Simulation summary

| Compound | Space group | System | Functional | Result |
|---|---|---|---|---|
| monoclinic La2ScVS6 | No. 14 | at 600 K | r2SCAN meta-GGA | lattice thermal conductivity 1.4 W/(m K); isotopically pure lattice thermal conductivity 1.4 W/(m K); lattice thermal conductivity in 100 nm grains 1.2 W/(m K); lattice thermal diffusivity 0.78 mm²/s; isochoric heat capacity 1.85 MJ/(m³ K); heat capacity weighted anharmonic linewidth percent of frequency 4.5 |
| rhombohedral BSeF | No. 160 | - | r²SCAN+rVV10 and r²SCAN | largest shear thickness coupling k2 7.5 %; largest clamped film e31f 0.46 C/m²; largest harvesting figure 3.7 GPa |